With PBE+D3(BJ), we obtain for ordered Ga0.5Al0.5P (P3m1) an electron effective mass of 0.29 electron masses.
Calculations on PbZrO2Se (P4mm) (-1% biaxial strain in the (100) plane) with LDA (remark: doubtful) yield an electron effective mass of 0.66 electron masses.
Calculations on ScIn2GaN4 (Cm) (at 2.5 GPa) with PBEsol yield an electron effective mass of 0.15 electron masses.
Calculations on SnPbO2 (Cmc21) with rev-vdW-DF2 yield an electron effective mass of 0.28 electron masses.
With mBJ, we obtain for Ba2PbSnO6 (Fm-3m) an electron effective mass of 0.13 electron masses.
Calculations on TiO2 (P3221) (-1.2% biaxial strain in the (11-20) plane) with r2SCAN (remark: doubtful) yield an electron effective mass of 1.32 electron masses. In experiments on unstrained TiO2 (anatase, I41/amd), the electron mass is 1 m_e (approximate).
With PBE, we obtain for ordered Sn0.25Si0.75C (Amm2) (+1.6% uniaxial strain along [100], other dimensions held) an electron effective mass of 0.30 electron masses.
Calculations on In3P2As (Imm2) with PBEsol (remark: doubtful: the gap is so narrow that the bands may be inverted) yield an electron effective mass of 0.02 electron masses.
Calculations on rhombohedral bismuth ferrite (R3c) (-0.75% biaxial strain in the (0001) plane) with PBEsol (remark: doubtful) yield an electron effective mass of 4.83 electron masses.
With LDA, we obtain for NiPtF6 (R-3) (-0.75% biaxial strain in the (0001) plane) (remark: doubtful) an electron effective mass of 6.07 electron masses.
Calculations on silver plumbite (Ag2PbO2) (C2/c) (-1.5% biaxial strain in the (001) plane) with vdW-DF-cx (remark: doubtful: it relaxed to a cell whose proportions differ from the given one's by over 8%) yield an electron effective mass of 0.41 electron masses.
With PBE+D3(BJ), we obtain for bismuth oxyiodide (BiOI) (Pnma) an electron effective mass of 0.46 electron masses.
With PBEsol, we obtain for rubidium tungstate (Rb2WO4) (Fd-3m) an electron effective mass of 0.64 electron masses.
With PBE, we obtain for In4Si3O12 (I-43d) an electron effective mass of 0.28 electron masses.
Calculations on YGe2SbTe5 (P3m1) (at 4 GPa) with rev-vdW-DF2 (remark: doubtful) yield an electron effective mass of 0.17 electron masses.
With r2SCAN+D3(BJ), we obtain for Ta3VO10 (Pm) (remark: doubtful) an electron effective mass of 2.92 electron masses.